Calculated properties

Q: What does DFT-r2SCAN give for a neutral oxygen vacancy in BaHfSi3O9 (#188)?
A: The net magnetic moment of the vacancy supercell relative to the pristine supercell is 0.00 Bohr magnetons.

Task: estimate the DFT-HSE06 result for a neutral oxygen vacancy in GaBO3 (#152).
Answer: net magnetic moment of the vacancy supercell relative to the pristine supercell 0.00 Bohr magnetons

Task: estimate the DFT-r2SCAN result for a neutral oxygen vacancy in A-site-ordered perovskite YCu3V4O12.
Answer: net magnetic moment of the vacancy supercell relative to the pristine supercell 2 Bohr magnetons

Q: What does DFT-r2SCAN give for a neutral barium vacancy in barium tungsten nitride (Ba2W2N5) (#12)?
A: The net magnetic moment of the vacancy supercell relative to the pristine supercell is 0.00 Bohr magnetons.

Task: estimate the r2SCANh result for a neutral iron vacancy in R-phase BiFeO3.
Answer: net magnetic moment of the vacancy supercell relative to the pristine supercell 2 Bohr magnetons

Task: estimate the DFT-r2SCAN result for a neutral oxygen vacancy in β-CdUO4.
Answer: net magnetic moment of the vacancy supercell relative to the pristine supercell 0.00 Bohr magnetons

Q: What does r2SCAN+rVV10 give for a neutral selenium vacancy in In2GeSe (#141)?
A: The net magnetic moment of the vacancy supercell relative to the pristine supercell is 0.00 Bohr magnetons.

Task: estimate the DFT-r2SCAN result for a neutral calcium vacancy in calcium palladium germanide (Ca2Pd2Ge) (#43).
Answer: net magnetic moment of the vacancy supercell relative to the pristine supercell 0.00 Bohr magnetons

Q: What does DFT-r2SCAN give for a neutral oxygen vacancy in copper cobalt oxide (Cu2CoO3) (#59)?
A: The net magnetic moment of the vacancy supercell relative to the pristine supercell is 0.00 Bohr magnetons.

Q: What does DFT-r2SCAN give for a neutral indium vacancy in CuAl2-type AgIn2?
A: The net magnetic moment of the vacancy supercell relative to the pristine supercell is 0.00 Bohr magnetons.

Task: estimate the DFT-r2SCAN result for a neutral nickel vacancy in FeCoNi3 intermetallic (#63).
Answer: net magnetic moment of the vacancy supercell relative to the pristine supercell -0.69 Bohr magnetons

Task: estimate the DFT-r2SCAN result for a neutral nitrogen vacancy in yttrium zirconium nitride (YZr3N4) (#221).
Answer: net magnetic moment of the vacancy supercell relative to the pristine supercell 0.00 Bohr magnetons

Q: What does r2SCAN+rVV10 give for a neutral Ag vacancy in Ag2ZnSiTe4 (I-4)?
A: The net magnetic moment of the vacancy supercell relative to the pristine supercell is 0.00 Bohr magnetons.

Task: estimate the DFT-r2SCAN result for a neutral Se vacancy in Tl3ScSe3 (P21/m).
Answer: net magnetic moment of the vacancy supercell relative to the pristine supercell 0.00 Bohr magnetons

Task: estimate the DFT-r2SCAN result for a neutral oxygen vacancy in MgGe(BO3)2 (#148).
Answer: net magnetic moment of the vacancy supercell relative to the pristine supercell 0.00 Bohr magnetons

Task: estimate the r2SCAN+rVV10 result for a neutral cadmium vacancy in CdSiAsP (#9) (remark: unsure).
Answer: net magnetic moment of the vacancy supercell relative to the pristine supercell 0.00 Bohr magnetons